DFT results

r²SCAN run on monoclinic ScHfZr3 (#8), +1.6% biaxial strain in the (001) plane finished: mean density of states in a window of roughly ±0.2 eV centred on EF = 1.442 states/eV per atom, total energy per atom referenced to zero strain = 4.647 meV per atom, ⟨σ∥⟩ (tension positive) = 1.913 GPa
LDA run on orthorhombic Cu2SnTe3 (#44), +1% biaxial strain in the (010) plane finished: mean density of states in a window of roughly ±0.2 eV centred on EF = 0.150 states/eV per atom, total energy per atom referenced to zero strain = 1.726 meV per atom, ⟨σ∥⟩ (tension positive) = 0.970 GPa
r²SCAN run on L12 CrPd3, +4.5% shear strain between [110] and [001] (remark: not the ground state) finished: mean density of states in a window of roughly ±0.2 eV centred on EF = 1.339 states/eV per atom, ⟨vF⟩ = 2.716 10⁵ m/s, degree of spin polarisation around EF = 50.09 %, maximum site-projected spin moment = 3.433 μB, total energy per atom referenced to zero strain = 7.798 meV per atom, shearing stress (τ) = 3.812 GPa
HSE run on rhombohedral InGa4PBi4 (#160), on the lattice of InGa4PSb4 finished: mean density of states in a window of roughly ±0.2 eV centred on EF = 0.067 states/eV per atom
HSE12 run on orthorhombic W6B3C (#38) finished: mean density of states in a window of roughly ±0.2 eV centred on EF = 0.367 states/eV per atom
v2-sregTM run on hexagonal Mo4AlSiN2 (#187) finished: mean density of states in a window of roughly ±0.2 eV centred on EF = 0.871 states/eV per atom
HISS run on orthorhombic Zr5Ru (#65) finished: mean density of states in a window of roughly ±0.2 eV centred on EF = 0.595 states/eV per atom
GGA-PBEsol run on monoclinic MnPt2Ni2 (#12) (remark: not the ground state) finished: mean density of states in a window of roughly ±0.2 eV centred on EF = 1.405 states/eV per atom, degree of spin polarisation around EF = -10.97 %, G_VRH = 83.33 GPa, Young's modulus E in the Hill approximation = 220.6 GPa, maximum site-projected spin moment = 3.316 μB, Poisson's ratio (Voigt–Reuss–Hill average) = 0.324
LDA (VWN)+SOC run on Pt2CdAl (P4/mmm), on the lattice of Pt2CdZn finished: mean density of states in a window of roughly ±0.2 eV centred on EF = 0.365 states/eV per atom, ⟨vF⟩ = 6.162 10⁵ m/s
r²SCAN+D3(BJ)-ATM run on TiSe2 (I41/amd) finished: mean density of states in a window of roughly ±0.2 eV centred on EF = 0.263 states/eV per atom
GGA-PBEsol run on cubic Ti2MoCr (#225) (remark: not the ground state) finished: mean density of states in a window of roughly ±0.2 eV centred on EF = 1.567 states/eV per atom, ⟨vF⟩ = 3.406 10⁵ m/s, degree of spin polarisation around EF = -35.98 %, G_VRH = 42.49 GPa, Young's modulus E in the Hill approximation = 116.3 GPa, stiffness matrix element C11 = 222.2 GPa
GGA-PBEsol run on monoclinic In2SnBi2 (#12), -0.5% biaxial strain in the (100) plane (remark: doubtful) finished: mean density of states in a window of roughly ±0.2 eV centred on EF = 0.475 states/eV per atom, total energy per atom referenced to zero strain = 0.381 meV per atom
optB86b-vdW run on orthorhombic Au2Al (#65) finished: mean density of states in a window of roughly ±0.2 eV centred on EF = 0.221 states/eV per atom
HSE06+D3(BJ) run on monoclinic ZrMoS4 (#8) finished: mean density of states in a window of roughly ±0.2 eV centred on EF = 0.169 states/eV per atom
HSEsol run on orthorhombic HfNbMo (#74) finished: mean density of states in a window of roughly ±0.2 eV centred on EF = 0.858 states/eV per atom
PBEsol+SOC run on NiPt3 (Pmmm) finished: mean density of states in a window of roughly ±0.2 eV centred on EF = 1.741 states/eV per atom, maximum site-projected spin moment = 0.542 μB, maximum absolute local orbital moment = 0.041 μB